Calculated properties

r2SCAN+SOC + Boltzmann transport with a constant mean free path predicts that Hf<sub>5</sub>CuPb<sub>3</sub> [P6<sub>3</sub>/mcm] (after r2SCAN structural relaxation) (remark: the same calculation in r2SCAN missed its lab check; a component's sign depends on the scattering that is assumed; may not be converged; so anisotropic that a polycrystal's value can lie far from the mean) has a weak-field ordinary Hall coefficient at 295 K with the magnetic field along the a axis of -0.459 ×10⁻¹⁰ m³/C, an ordinary part of the weak-field Hall coefficient at 295 K for H//c (R<sub>H</sub> < 0 if electron-like) of -0.518 ×10⁻¹⁰ m³/C and an orientation-averaged normal Hall coefficient at 295 K (low field, negative for n-type conduction) of -0.479 ×10⁻¹⁰ m³/C.